compound	space group	theory	elastic constant (C24) [GPa]	elastic constant (C25) [GPa]	elastic constant (C26) [GPa]	elastic constant (C34) [GPa]	elastic constant (C35) [GPa]	elastic constant (C36) [GPa]
BaGeO3	P-1	r²SCAN	1.8	-0.3	-11.6	11.1	10.7	-2.9